LAK on r²SCAN+rVV10 geometries run on 2H-WS2 (P63/mmc) substitutionally doped with niobium to 3.7×10²⁰ cm⁻³ (2% of the tungsten sites), bulk layered structure, periodically repeated neutral impurities, r2SCAN+rVV10 lattice of the pure host, spin-orbit coupling not included (remark: not checked against measurements) finished: Fermi level below the valence band edge (undoped host with as many holes in jellium) = 0.277 eV
TASK on r²SCAN+rVV10 geometries run on 2H-MoS2 (P63/mmc) substitutionally doped with niobium to 3.7×10²⁰ cm⁻³ (2% of the molybdenum sites), bulk layered structure, periodically repeated neutral impurities, r2SCAN+rVV10 lattice of the pure host, spin-orbit coupling not included (remark: not checked against measurements) finished: Fermi level below the valence band edge (undoped host with as many holes in rigid bands) = 0.252 eV, density of states at the Fermi level (undoped host with as many holes in rigid bands) = 2.2e+21 per eV per cm³
LAK on r²SCAN geometries run on InAs (F-43m) with 6.25% of the As atoms replaced by C (1.1×10²¹ cm⁻³), neutral dopant repeated periodically, cell clamped at the dopant-free r2SCAN+rVV10 lattice, SO coupling ignored (remark: not checked against measurements) finished: Fermi level below the valence band edge (undoped host with as many holes in jellium) = 0.271 eV
r2SCAN run on InAs (space group F-43m) doped with 5.6×10²⁰ cm⁻³ C occupying 3.12% of the As sublattice, neutral dopant repeated periodically, cell clamped at the dopant-free r2SCAN+rVV10 lattice, SO coupling ignored (remark: not checked against measurements) finished: Fermi level below the valence band edge = 0.172 eV, Fermi level below the conduction band edge = 0.221 eV
TASK on r²SCAN geometries run on InAs (space group F-43m) doped with 2.8×10²⁰ cm⁻³ Si occupying 1.56% of the As sublattice, neutral dopant repeated periodically, cell clamped at the dopant-free r2SCAN+rVV10 lattice, SO coupling ignored (remark: not checked against measurements) finished: Fermi level below the valence band edge (undoped host with as many holes in rigid bands) = 0.119 eV, density of states at the Fermi level (undoped host with as many holes in rigid bands) = 3.6e+21 per eV per cm³
HSE06 on r²SCAN geometries run on Si3Ge (P-4m2) with In on 4.17% of the Si sites (1.5×10²¹ cm⁻³), ordered alloy, periodic array of neutral dopants, site beside 2 Si and 2 Ge, at the undoped r2SCAN lattice, site symmetry mm2, no spin-orbit coupling (remark: not checked against measurements; another form is close in energy, and other methods may prefer it) finished: Fermi level below the valence band edge (undoped host with as many holes in rigid bands) = 0.423 eV, density of states at the Fermi level (undoped host with as many holes in rigid bands) = 5.9e+21 per eV per cm³
HSE06 on r²SCAN geometries run on 4H-SiC (space group P6₃mc) in which B replaces 2.08% of the Si atoms (1.0×10²¹ cm⁻³), neutral dopant in a periodic supercell, hexagonal site with 4 C neighbors, undoped r2SCAN lattice parameters, 3m site symmetry, without SOC (remark: not checked against measurements; another form is close in energy, and other methods may prefer it) finished: Fermi level below the valence band edge (undoped host with as many holes in rigid bands) = 0.169 eV, density of states at the Fermi level (undoped host with as many holes in rigid bands) = 9e+21 per eV per cm³
r2SCAN run on Si3Ge (P-4m2) with Al on 0.694% of the Si sites (2.5×10²⁰ cm⁻³), ordered alloy, periodic array of neutral dopants, site beside 2 Si and 2 Ge, at the undoped r2SCAN lattice, site symmetry mm2, no spin-orbit coupling (remark: not checked against measurements; another form is close in energy, and other methods may prefer it) finished: Fermi level below the valence band edge (undoped host with as many holes in jellium) = 0.147 eV
TASK on r²SCAN+rVV10 geometries run on tantalum-doped 2H-MoTe2 (P63/mmc) at a doping concentration of 1.6×10²¹ cm⁻³ (12.5% of Mo sites), bulk layered structure, periodically repeated neutral impurities, r2SCAN+rVV10 lattice of the pure host, spin-orbit coupling not included (remark: not checked against measurements; the sampled k-points may miss some valleys) finished: Fermi level below the valence band edge (undoped host with as many holes in jellium) = 0.234 eV
HSE06 on r²SCAN geometries run on InAs (space group F-43m) doped with 6.6×10²⁰ cm⁻³ Ge occupying 3.7% of the As sublattice, neutral dopant repeated periodically, cell clamped at the dopant-free r2SCAN+rVV10 lattice, SO coupling ignored (remark: not checked against measurements) finished: Fermi level below the valence band edge (undoped host with as many holes in rigid bands) = 0.212 eV, density of states at the Fermi level (undoped host with as many holes in rigid bands) = 4.8e+21 per eV per cm³
TASK on r²SCAN geometries run on GaAs (space group F-43m) doped with 6.9×10²⁰ cm⁻³ Cd occupying 3.12% of the Ga sublattice, periodic dopants in the neutral charge state, lattice vectors of the r2SCAN-relaxed undoped host, spin-orbit effects omitted (remark: not checked against measurements) finished: Fermi level below the valence band edge (undoped host with as many holes in rigid bands) = 0.236 eV, density of states at the Fermi level (undoped host with as many holes in rigid bands) = 4.6e+21 per eV per cm³
HSE06 on r²SCAN geometries run on germanium (space group Fd-3m) substitutionally doped with boron to 6.8×10²⁰ atoms/cm³ (1.56 atomic percent), periodic charge-neutral doping, pristine r2SCAN lattice constants, SOC not included, using the L-valley conduction band edge (remark: not checked against measurements) finished: Fermi level below the valence band edge = 0.320 eV, Fermi level below the conduction band edge = 1.004 eV
HSE06 on r²SCAN+rVV10 geometries run on 2H-MoSe2 (P63/mmc) substitutionally doped with tantalum to 6.7×10²⁰ cm⁻³ (4.17% of the molybdenum sites), bulk layered structure, periodically repeated neutral impurities, r2SCAN+rVV10 lattice of the pure host, spin-orbit coupling not included (remark: not checked against measurements) finished: Fermi level below the valence band edge (undoped host with as many holes in rigid bands) = 0.303 eV, density of states at the Fermi level (undoped host with as many holes in rigid bands) = 5e+21 per eV per cm³
LAK on r²SCAN geometries run on GaAs (F-43m) with 6.25% of the As atoms replaced by Si (1.4×10²¹ cm⁻³), periodic dopants in the neutral charge state, lattice vectors of the r2SCAN-relaxed undoped host, spin-orbit effects omitted (remark: not checked against measurements) finished: Fermi level below the valence band edge = 0.316 eV, Fermi level below the conduction band edge = 1.722 eV
TASK on r²SCAN geometries run on InP (F-43m) with 6.25% of the P atoms replaced by Si (1.2×10²¹ cm⁻³), neutral dopant repeated periodically, cell clamped at the dopant-free r2SCAN+rVV10 lattice, SO coupling ignored (remark: not checked against measurements) finished: Fermi level below the valence band edge (undoped host with as many holes in jellium) = 0.283 eV
TASK on r²SCAN geometries run on SiGe (F-43m) with Ga on 3.12% of the Ge sites (7.3×10²⁰ cm⁻³), ordered alloy, periodic array of neutral dopants, at the undoped r2SCAN lattice, no spin-orbit coupling (remark: not checked against measurements) finished: Fermi level below the valence band edge (undoped host with as many holes in rigid bands) = 0.329 eV, density of states at the Fermi level (undoped host with as many holes in rigid bands) = 3.6e+21 per eV per cm³
r2SCAN run on germanium (space group Fd-3m) substitutionally doped with indium to 2.0×10²⁰ atoms/cm³ (0.463 atomic percent), periodic charge-neutral doping, pristine r2SCAN lattice constants, SOC not included, using the L-valley conduction band edge (remark: not checked against measurements) finished: Fermi level below the valence band edge = 0.148 eV, Fermi level below the conduction band edge = 0.573 eV
LAK on r²SCAN geometries run on 4.5×10²⁰ cm⁻³ Ga-doped SiC (polytype 3C, F-43m, Si-site dopant fraction 0.926%), periodic dopants in the neutral charge state, lattice vectors of the r2SCAN-relaxed undoped host, spin-orbit effects omitted (remark: not checked against measurements) finished: Fermi level below the valence band edge (undoped host with as many holes in rigid bands) = 0.068 eV, density of states at the Fermi level (undoped host with as many holes in rigid bands) = 9.3e+21 per eV per cm³
LAK on r²SCAN geometries run on 4H-SiC (space group P6₃mc) in which Al replaces 2.78% of the Si atoms (1.3×10²¹ cm⁻³), neutral dopant in a periodic supercell, hexagonal site with 4 C neighbors, undoped r2SCAN lattice parameters, 3m site symmetry, without SOC (remark: not checked against measurements; another form is close in energy, and other methods may prefer it) finished: Fermi level below the valence band edge (undoped host with as many holes in jellium) = 0.199 eV
LAK on r²SCAN+rVV10 geometries run on 2H-WSe2 (P63/mmc) substitutionally doped with vanadium to 3.2×10²⁰ cm⁻³ (2% of the tungsten sites), bulk layered structure, periodically repeated neutral impurities, r2SCAN+rVV10 lattice of the pure host, spin-orbit coupling not included (remark: not checked against measurements; the sampled k-points may miss some valleys) finished: Fermi level below the valence band edge = 0.175 eV, Fermi level below the conduction band edge = 1.339 eV
HSE06 on r²SCAN geometries run on heavily boron-doped 4H-SiC (P6_3mc) with 1.56% silicon-site substitution (7.6×10²⁰ cm⁻³), neutral dopant in a periodic supercell, hexagonal site with 4 C neighbors, undoped r2SCAN lattice parameters, 3m site symmetry, without SOC (remark: not checked against measurements; another form is close in energy, and other methods may prefer it) finished: Fermi level below the valence band edge (undoped host with as many holes in rigid bands) = 0.139 eV, density of states at the Fermi level (undoped host with as many holes in rigid bands) = 8.2e+21 per eV per cm³
HSE06 on r²SCAN geometries run on SiGe (F-43m) with 6.25% of the Ge atoms replaced by Tl (1.5×10²¹ cm⁻³), ordered alloy, periodic dopants in charge state q = 0, undoped lattice parameters from r2SCAN, w/o SOC (remark: not checked against measurements) finished: Fermi level below the valence band edge = 0.400 eV, Fermi level below the conduction band edge = 1.272 eV
r2SCAN run on germanium (space group Fd-3m) substitutionally doped with aluminum to 6.8×10²⁰ atoms/cm³ (1.56 atomic percent), periodic charge-neutral doping, pristine r2SCAN lattice constants, SOC not included, using the L-valley conduction band edge (remark: not checked against measurements) finished: Fermi level below the valence band edge (undoped host with as many holes in rigid bands) = 0.328 eV, density of states at the Fermi level (undoped host with as many holes in rigid bands) = 3.4e+21 per eV per cm³
LAK on r²SCAN geometries run on InP (F-43m) with 6.25% of the In atoms replaced by Cd (1.2×10²¹ cm⁻³), neutral dopant repeated periodically, cell clamped at the dopant-free r2SCAN+rVV10 lattice, SO coupling ignored (remark: not checked against measurements) finished: Fermi level below the valence band edge (undoped host with as many holes in rigid bands) = 0.258 eV, density of states at the Fermi level (undoped host with as many holes in rigid bands) = 7.5e+21 per eV per cm³